First-principles data

* MgAg3Zn3 (P6_3/m), (0001) facet, t_film = 9.0 Å: PBEsol work function φ 4.53 eV
* C40 TiSi2 (P6_222), (11-20) facet, t_film = 8.6 Å: r2SCAN-L work function φ 3.98 eV [experiment: TiSi2 (Fddd): work function 3.95 eV]
* Cu8Se (I4/mmm), (100) surface, 11.7 Å film: optPBE-vdW (remark: doubtful: the cells may differ in a second way, such as a distortion that only some of them made, so their differences needn't come from the stated change) work function φ 5.07 eV
* Hf3ZrBi2P2 (P3m1), (11-20) surface, 7.6 Å film: r²SCAN work function φ 4.08 eV
* NbW4Mo (C2/m), (100) surface, 15.5 Å film: r2SCAN+SOC work function φ 4.31 eV
* ZrPd2Si2 (Cmc2_1), (010) facet, t_film = 16.8 Å: r²SCAN work function φ 4.36 eV
* BaCoAuP (P4/nmm), (100) facet, t_film = 3.8 Å: PBEsol work function φ 4.14 eV
* MnFe7 (Cmmm), (010) surface, 3.9 Å film: PBEsol (remark: doubtful) work function φ 4.97 eV